Computed values

| crystal | space group | system | functional | remark | result |
|---|---|---|---|---|---|
| Pd6Se7Cl | Pm | far pair | HSE | - | N(E) within ~0.4 eV of EF 0.398 states/eV per atom |
| HgFeC4N4S4 | I-4 | - | GGA-PBEsol | - | unit-cell parameter a 11.08 angstrom; c 4.720 angstrom |
| Sr₂PdO₄ | No. 55 | N on the O site (next to 1 Pd), on 1 of 16 sublattice sites | HSE | - | calculated max. energy gap near EF 1.521 eV; calculated HOMO-LUMO energy gap ΔEHL 1.521 eV; total magnetic moment per cell 1 μ_B; largest atomic spin magnetic moment 0.598 μ_B |
| CrGa2AlO6 | R3 | - | PBEsol+DMFT | - | maximum long-time d-shell magnetic moment in the paramagnetic phase 2.941 μ_B; maximum equal-time d-shell moment 3.071 μ_B |
| Pt5S4Se3Te3 | P1 | P substituting for S (site 4 of 4), 1 in 8 | r²SCAN | doubtful: it includes the strain energy of another functional's geometry | substitution energy 0.49 eV |
| GaAl₇P₈ | No. 156 | neutral P-site vacancy (site 4 of 8), supercell size: 64 atoms | WC | doubtful: the moment doesn't fit the electron count, so bands are partly filled on this k-mesh | total magnetic moment per cell 0.556 μ_B; largest atomic spin magnetic moment 0.035 μ_B |
| NbTaW7 | Fmm2 | - | WC | doubtful: it includes the strain energy of another functional's geometry | formation energy referenced to the I4/mmm phases of NbW₈ and NbTa₈ -35.29 meV per atom |
| TaMoSi | P-62m | - | HSE | - | N(E) within ~0.2 eV of EF 0.243 states/eV per atom |
| Rh₇Ni₂ | No. 162 | Pt on the Ni site, on 1 of 6 sublattice sites | r²SCAN | - | N(E) within ~0.4 eV of EF 1.321 states/eV per atom; degree of spin polarisation around EF -0.57 %; largest atomic spin magnetic moment 0.990 μ_B |
| HfVO4 | - | (001) film, about 10 Å thick ({110} on the underlying tetragonal axes), with Se for the outermost O | GGA-PBEsol | - | largest atomic spin magnetic moment 1.446 μ_B |
| Ba₂SnGeO₆ | No. 4 | - | HSE | - | volume 17.8 Å³ per atom |
| Ga₂Al₂S₂Te₃Se | No. 1 | - | HSE | doubtful: it includes the strain energy of another functional's geometry | formation energy referenced to the Cc phases of GaAlSSe₂ and GaAlSTe₂ 10.08 meV per atom |
| LaPdSn₂ | No. 63 | (100) face, d_slab = 11.2 Å | HSE | doubtful: it includes the strain energy of another functional's geometry | specific surface energy 1.01 J/m² |
| CoSb2O6 | P-31m | neutral Sb vacancy, 27-atom cell | r²SCAN | not the ground state | average outward displacement of the defect's nearest neighbors 0.299 angstrom; max. displacement of host atoms 0.387 angstrom |
| NbFeNiGa | No. 119 | (100) face, d_slab = 7.7 Å | r2SCAN+rVV10 | - | N(E) within ~0.2 eV of EF 0.944 states/eV per atom |
| Ta₃In | No. 223 | Ag on the In site, on 1 of 8 sublattice sites | HSE | - | substitution energy 0.87 eV |
| K₂GeCl₆ | No. 87 | neutral H at an interstitial site, supercell size: 36 atoms | DFT-LDA | doubtful: the moment doesn't fit the electron count, so bands are partly filled on this k-mesh | total magnetic moment per cell 0.750 μ_B; largest atomic spin magnetic moment 0.192 μ_B |
| Rb₃TaS₂Se₂ | No. 42 | neutral Xe at an interstitial site, 32-atom supercell, elemental reference states | GGA-PBEsol | - | formation enthalpy 1.73 eV |
| ScTaCo₂Bi₂ | No. 31 | Hf on the Sc site, on 1 of 4 sublattice sites | r²SCAN | - | unit-cell parameter a 4.311 angstrom; b lattice parameter 8.629 angstrom; c 6.105 angstrom; mean distance between the dopant and its 10 nearest neighbours 2.905 angstrom; per-atom volume change ΔV/V0 -0.047 % |
| ZnAl | No. 129 | (100) face, d_slab = 4.2 Å | HSE | doubtful: it includes the strain energy of another functional's geometry | specific surface energy 1.01 J/m² |
| As₅P | No. 39 | two-dimensional crystal, thickness 1 layer | rev-vdW-DF2 | - | electron effective mass m* 0.30 m0 |
| Sn₂CdHgS₄ | No. 10 | - | GGA-PBEsol | - | calculated bandgap energy 0.00 eV |
| CsRbBrI | No. 123 | - | GGA-PBEsol | - | elastic tensor component C13 3.25 GPa; elastic tensor component C33 29.40 GPa; elastic tensor component C44 2.90 GPa; Poisson's ratio (Hill) 0.297 |
| YNb2Al4 | I4/mmm | - | r²SCAN | doubtful: the average over energy may be far from the value at the Fermi level itself, and can even change the other way | N(E) within ~0.4 eV of EF 0.549 states/eV per atom |
| Sc2Hf3Zr3N8 | Fmmm | - | r²SCAN | - | ρ_calc 8.990 g cm⁻³; average nearest-neighbour interatomic distance 2.254 angstrom; unit-cell parameter a 9.072 angstrom; b lattice parameter 9.074 angstrom; c 9.075 angstrom; mean separation ⟨d⟩ between zirconium and its 6 closest neighbors 2.281 angstrom |
| RbMgAuTe₂ | No. 67 | - | HSE | - | mh* (harmonic average over directions) 0.616 m0 |
| Hg₄S₂SeTe | No. 121 | neutral S-site vacancy, 32-atom supercell, elemental reference states | TM | doubtful: it includes the strain energy of another functional's geometry | formation enthalpy 0.82 eV |
| K₂PdF₃Br | No. 38 | (010) face, d_slab = 14.8 Å | r2SCAN+D3(BJ) | - | specific surface energy 0.52 J/m² |
| NiSn₄ | No. 125 | (100) face, d_slab = 9.4 Å | r²SCAN | doubtful | specific surface energy 0.73 J/m² |
| MoVS₃Se | No. 8 | two-dimensional crystal, thickness 1 layer | HSEsol | - | N(E) within ~0.2 eV of EF 0.326 states/eV per atom |
| GaAl4N5 | Immm | - | LAK | - | calculated bandgap energy 4.25 eV |
| MoCuAl₂ | No. 123 | - | GGA-PBEsol | - | bulk modulus B0 162 GPa |